First-principles data

Compound & Space group & System & Method & Remark & Work function [eV] \\
\hline
orthorhombic HfNiGe (010) surface & Pnma & thickness t = 9.6 Å & vdW-DF3-opt2 & - & 4.61 \\
tetragonal RuRh3 (100) surface & I4/mmm & thickness t = 3.8 Å & GGA-PBEsol & - & 5.19 \\
monoclinic NiCu2Sn4 (001) surface & C2/m & thickness t = 5.1 Å & GGA-PBEsol & doubtful & 4.36 \\
tetragonal BaYBi (100) surface & I4/mmm & thickness t = 7.3 Å & r²SCAN & - & 2.75 \\
trigonal PtAu2 (10-10) surface & P-3m1 & thickness t = 12.2 Å & TM & - & 5.21 \\
cubic VW3 (110) surface & Fm-3m & thickness t = 8.8 Å & GGA-PBEsol & - & 4.86 \\
monoclinic CaIn3Bi2 (001) surface & C2/c & thickness t = 13.2 Å & HISS & - & 4.07 \\
monoclinic Y3Cu4Si2 (110) surface & C2/m & thickness t = 7.6 Å & GGA-PBEsol & - & 3.85 \\
Ca2Mg3La & P4/mmm & (110) surface, 11.0 Å film & MS-PBEl & - & 2.90 \\
tetragonal FePd8 (100) surface & I4/mmm & thickness t = 8.2 Å & r²SCAN & - & 4.58 \\
monoclinic Pd8SbP2 (100) surface & C2/m & thickness t = 7.1 Å & GGA-PBEsol & doubtful: this method may have relaxed the cell to another structure than the given one & 4.71 \\
Hf2ZrTiN2 & Amm2 & (010) surface, 11.2 Å film & GGA-PBEsol & - & 3.62 \\
tetragonal Au6CuIn2 (001) surface & P4_2/mnm & thickness t = 6.0 Å & r²SCAN & - & 4.64 \\
ordered In0.25Ga0.75Se & - & silicon at the gallium position (SiGa) (site 1 of 3) in a sheet, 5.56% Si doping & HSE & doubtful & 3.69 \\
hexagonal Pd2AuZn6 (10-10) surface & P-62m & thickness t = 6.4 Å & GGA-PBEsol & - & 4.65 \\
NiSnBi & - & (11-20) film, thickness ≈ 8 Å, indices referred to the ordered cell, In substituted for the outermost Sn & HISS & - & 4.56 \\